First-principles data

At the HSE06 level, the (110) surface of Ga2V2O7 (C2/m) (9.7 Å film) (remark: doubtful: it includes the strain energy of another functional's geometry) shows a surface energy of 0.44 J/m2. At the SevenNet-l3i5 (machine-learned potential) level, the (010) orthorhombic La2OS2 surface (No. 36) (22.9 Å film) shows a surface energy of 0.77 J/m2. At the PBEsol level, the (100) orthorhombic TiRhSi surface (No. 62) (12.4 Å film) shows a surface energy of 2.64 J/m2. At the r2SCAN level, the (100) surface of K2CdSiTe4 (I-42m) (8.5 Å film) shows a surface energy of 0.20 J/m2. According to LDA, the (010) surface of Ba2Y2O5 (C2/m) (4.3 Å film) (remark: doubtful: it includes the strain energy of another functional's geometry) has a surface energy of 0.77 J/m2. According to HSE06, the (100) orthorhombic VRh2Pt surface (No. 40) (6.5 Å film) (remark: doubtful: it includes the strain energy of another functional's geometry) has a surface energy of 2.34 J/m2. At the HISS level, the (110) cubic NbMo surface (No. 227) (9.0 Å film) (remark: doubtful: it includes the strain energy of another functional's geometry) shows a surface energy of 2.90 J/m2. According to PBEsol, the (100) tetragonal BaPb2F5I surface (No. 129) (9.0 Å film) has a surface energy of 0.49 J/m2. According to PET-OMat-S (machine-learned potential), the (110) surface of In2PSb (I-42d) (6.6 Å film) has a surface energy of 0.45 J/m2. At the LDA level, the (101) tetragonal CaCu8As4 surface (No. 87) (10.7 Å film) (remark: doubtful: it includes the strain energy of another functional's geometry) shows a surface energy of 1.43 J/m2. According to HISS, the (010) orthorhombic ordered Cd0.75Hg0.25O surface (No. 31) (12.7 Å film) (remark: doubtful: it includes the strain energy of another functional's geometry) has a surface energy of 0.71 J/m2. At the PBEsol level, the (11-20) trigonal Co3CuAl2 surface (No. 156) (3.9 Å film) shows a surface energy of 2.06 J/m2.